First-principles data

We ran transition-state theory on optB88-vdW//r2SCAN+rVV10 on the reaction O-[C3H9Si]* + MoOCl4 → O-MoOCl3* + [C3H9Si]Cl at a full inhibitor layer of (dimethylamino)trimethylsilane (bound by SiMe3(NMe2) + H* → SiC3H9* + C2H7N; 2.7 per nm²), less one molecule per cell, on a-Al2O3 with a surface OH coverage of 7.2 per nm² (1.11 nm² cell, gas at 10 Pa) (remark: not checked against measurements; one patch of a glass that a learned potential made; the slab has a lower form; with estimated vibrations) and found that its log10 of the rate constant of the reaction from the adsorbed state in s⁻¹ (400 °C) is 5.0.
We ran transition-state theory on HSE06-D3(BJ)//r2SCAN+rVV10 on the reaction O-H* + RuO4 → O-RuO3(OH)* at a full inhibitor layer of trimethoxy(phenyl)silane (bound by SiPh(OMe)3 + H* → SiC8H11O2* + CH4O; 2.1 per nm²) on a-SiO2 with a surface OH coverage of 4.1 per nm² (1.45 nm² cell, gas at 10 Pa) (remark: not checked against measurements; one patch of a glass that a learned potential made; the slab has a lower form; with estimated vibrations) and found that its log10 of the rate constant of the reaction from the adsorbed state in s⁻¹ (250 °C) is -3.3.
We ran transition-state theory on optB88-vdW//r2SCAN+rVV10 on the reaction Mo(cht)(CO)3 → C10H7MoO3* + H* (by C-H scission; Mo(cht)(CO)3 = tricarbonyl(cycloheptatriene)molybdenum) at a full inhibitor layer of acetic acid (bound by AcOH → C2H3O2* + ½ H2; 7.4 per nm²), less one molecule per cell, on W (110), bare (1.48 nm² cell, gas at 10 Pa) (remark: not checked against measurements; a lower path may exist; with estimated vibrations) and found that its log10 of the rate constant of the reaction from the adsorbed state in s⁻¹ (250 °C) is -18.7.
We ran transition-state theory on rev-vdW-DF2//r2SCAN+rVV10 on the reaction [C7H5O2]* + Ru(tmm)(CO)3 → [C7H5O2]Ru(tmm)(CO)2* + CO (Ru(tmm)(CO)3 = tricarbonyl(trimethylenemethane)ruthenium) at a full inhibitor layer of benzoic acid (bound by PhCOOH + NH2* → C7H5O2* + NH3; 4.3 per nm²) on amorphous Si3N4 with surface densities of 4.3 NH2 and 4.3 NH per nm² (1.16 nm² cell, gas at 10 Pa) (remark: not checked against measurements; from a constrained structure, not a true saddle; its edge-sharing tetrahedra may be unusually reactive; one patch of a glass that a learned potential made; the slab has a lower form; with estimated vibrations) and found that its log10 of the rate constant of the reaction from the adsorbed state in s⁻¹ (250 °C) is -40.3.